DFT results

When Fr2LiPuBr6 [Fm-3m] is calculated with r2SCAN+U, the field gradient Vzz (Br) is 10.3 ×10²¹ V/m², the field gradient's asymmetry (Br) is 0.04, the quadrupole coupling size (Br) is 76.9 MHz and the highest NQR line (Br) is 38.5 MHz.
We ran r2SCAN on In6GaSn5 [Immm] and found that its field gradient Vzz (Ga) is -2.29 ×10²¹ V/m², its field gradient's asymmetry (Ga) is 0.84, its quadrupole coupling size (Ga) is 9.48 MHz and its highest NQR line (Ga) is 5.27 MHz.
When LaCrS3 [Pnma] is calculated with r2SCAN, the field gradient Vzz (La) is -2.97 ×10²¹ V/m², the field gradient's asymmetry (La) is 0.48, the quadrupole coupling size (La) is 14.8 MHz, the highest NQR line (La) is 3.09 MHz, the field gradient Vzz (Cr) is -2.61 ×10²¹ V/m² and the field gradient's asymmetry (Cr) is 0.51.
When Tl3CuF6 [I4/mmm] is calculated with r2SCAN+U, the field gradient Vzz (Cu) is -21.7 ×10²¹ V/m², the field gradient's asymmetry (Cu) is 0.00, the quadrupole coupling size (Cu) is 115 MHz and the highest NQR line (Cu) is 57.7 MHz.
We ran r2SCAN on Ca3TlN [Pm-3m] and found that its field gradient Vzz (Ca) is -8.42 ×10²¹ V/m², its field gradient's asymmetry (Ca) is 0.00, its quadrupole coupling size (Ca) is 8.31 MHz, its highest NQR line (Ca) is 1.78 MHz, its field gradient Vzz (Tl) is 0.00 ×10²¹ V/m² and its field gradient Vzz (N) is 0.00 ×10²¹ V/m².
We ran r2SCAN+U on Rb3NpGe2O8 [C2/m] and found that its field gradient Vzz (Ge) is -9.11 ×10²¹ V/m², its field gradient's asymmetry (Ge) is 0.35, its quadrupole coupling size (Ge) is 43.2 MHz and its highest NQR line (Ge) is 7.12 MHz.
We ran r2SCAN+rVV10 on C19H15BrN2O [P-1] and found that its field gradient Vzz (O) is 13.0 ×10²¹ V/m², its field gradient's asymmetry (O) is 0.39, its quadrupole coupling size (O) is 8.03 MHz, its highest NQR line (O) is 2.34 MHz, its field gradient Vzz (Br) is 74.2 ×10²¹ V/m² and its field gradient's asymmetry (Br) is 0.04.
When beta-Ag2Se is calculated with r2SCAN, the field gradient Vzz (Se) is -4.47 ×10²¹ V/m² and the field gradient's asymmetry (Se) is 0.81.
When Sc4GePSe2 [P2/m] is calculated with r2SCAN, the field gradient Vzz (Ge) is 0.36 ×10²¹ V/m², the field gradient's asymmetry (Ge) is 0.93, the quadrupole coupling size (Ge) is 1.73 MHz, the highest NQR line (Ge) is 0.267 MHz, the field gradient Vzz (P) is 0.20 ×10²¹ V/m² and the field gradient's asymmetry (P) is 0.95.
We ran r2SCAN on Hf3Zr4Co2 [C2/m] and found that its field gradient Vzz (Co) is 6.77 ×10²¹ V/m², its field gradient's asymmetry (Co) is 0.46, its quadrupole coupling size (Co) is 68.8 MHz and its highest NQR line (Co) is 14.4 MHz.
When Y2CuAgGa2 [P3m1] is calculated with r2SCAN, the field gradient Vzz (Cu) is 6.80 ×10²¹ V/m², the field gradient's asymmetry (Cu) is 0.00, the quadrupole coupling size (Cu) is 36.1 MHz, the highest NQR line (Cu) is 18.1 MHz, the field gradient Vzz (Ag) is 16.6 ×10²¹ V/m² and the field gradient's asymmetry (Ag) is 0.00.
When ZrAu3Zn [C2/m] is calculated with r2SCAN, the field gradient Vzz (Zr) is -3.00 ×10²¹ V/m², the field gradient's asymmetry (Zr) is 0.09, the quadrupole coupling size (Zr) is 12.7 MHz, the highest NQR line (Zr) is 3.82 MHz, the field gradient Vzz (Zn) is -2.03 ×10²¹ V/m² and the field gradient's asymmetry (Zn) is 0.80.
When Tl3MgIn3Br8 [R-3m] is calculated with r2SCAN+rVV10, the field gradient Vzz (In) is 2.80 ×10²¹ V/m², the field gradient's asymmetry (In) is 0.36, the quadrupole coupling size (In) is 52.4 MHz and the highest NQR line (In) is 8.63 MHz.
We ran r2SCAN on Y2Zn7In [P-4m2] and found that its field gradient Vzz (Y) is 4.01 ×10²¹ V/m², its field gradient's asymmetry (Y) is 0.20, its field gradient Vzz (In) is -5.69 ×10²¹ V/m², its field gradient's asymmetry (In) is 0.00, its quadrupole coupling size (In) is 106 MHz and its highest NQR line (In) is 17.7 MHz.
When Li2MgN2H2 [Pbcn] is calculated with r2SCAN, the field gradient Vzz (Mg) is -1.33 ×10²¹ V/m², the field gradient's asymmetry (Mg) is 0.53, the quadrupole coupling size (Mg) is 6.41 MHz, the highest NQR line (Mg) is 1.83 MHz, the field gradient Vzz (N) is 5.90 ×10²¹ V/m² and the field gradient's asymmetry (N) is 0.13.
When Sr2PmPaS6 [P21/c] is calculated with r2SCAN+rVV10, the field gradient Vzz (Sr) is -4.00 ×10²¹ V/m², the field gradient's asymmetry (Sr) is 0.66, the quadrupole coupling size (Sr) is 29.5 MHz, the highest NQR line (Sr) is 4.74 MHz, the field gradient Vzz (Pa) is -6.75 ×10²¹ V/m² and the field gradient's asymmetry (Pa) is 0.49.
When C18H24N6NiS4 [C2] is calculated with r2SCAN+rVV10, the field gradient Vzz (Ni) is -16.0 ×10²¹ V/m², the field gradient's asymmetry (Ni) is 0.47, the quadrupole coupling size (Ni) is 62.6 MHz and the highest NQR line (Ni) is 32.5 MHz.
We ran r2SCAN on RuZn8 [I4/mmm] and found that its field gradient Vzz (Ru) is 6.01 ×10²¹ V/m², its field gradient's asymmetry (Ru) is 0.00, its quadrupole coupling size (Ru) is 66.9 MHz and its highest NQR line (Ru) is 20.1 MHz.
When Sc6Ir5Al [Immm] is calculated with r2SCAN, the field gradient Vzz (Al) is -0.36 ×10²¹ V/m², the field gradient's asymmetry (Al) is 0.43, the quadrupole coupling size (Al) is 1.28 MHz and the highest NQR line (Al) is 0.371 MHz.
When Cd3BeSe4 [P-43m] is calculated with r2SCAN+rVV10, the field gradient Vzz (Cd) is 6.80 ×10²¹ V/m², the field gradient's asymmetry (Cd) is 0.00, the field gradient Vzz (Be) is 0.00 ×10²¹ V/m², the field gradient Vzz (Se) is 3.78 ×10²¹ V/m² and the field gradient's asymmetry (Se) is 0.00.
When Y4GaTe3 [P2/c] is calculated with r2SCAN+rVV10, the field gradient Vzz (Ga) is 0.66 ×10²¹ V/m², the field gradient's asymmetry (Ga) is 0.48, the quadrupole coupling size (Ga) is 2.74 MHz and the highest NQR line (Ga) is 1.42 MHz.
We ran r2SCAN on Pd14AgSn [P4/mmm] and found that its field gradient Vzz (Ag) is 0.25 ×10²¹ V/m², its field gradient's asymmetry (Ag) is 0.00, its field gradient Vzz (Sn) is -1.34 ×10²¹ V/m² and its field gradient's asymmetry (Sn) is 0.00.
When MnGe2Te2F2 [P-4m2] is calculated with r2SCAN, the field gradient Vzz (Mn) is -2.76 ×10²¹ V/m², the field gradient's asymmetry (Mn) is 0.00, the quadrupole coupling size (Mn) is 22.0 MHz, the highest NQR line (Mn) is 6.60 MHz, the field gradient Vzz (Ge) is 3.15 ×10²¹ V/m² and the field gradient's asymmetry (Ge) is 0.02.
We ran r2SCAN on MgCo2NiC [P4/mmm] and found that its field gradient Vzz (Mg) is -0.39 ×10²¹ V/m², its field gradient's asymmetry (Mg) is 0.00, its quadrupole coupling size (Mg) is 1.89 MHz, its highest NQR line (Mg) is 0.567 MHz, its field gradient Vzz (Co) is -4.99 ×10²¹ V/m² and its field gradient's asymmetry (Co) is 0.10.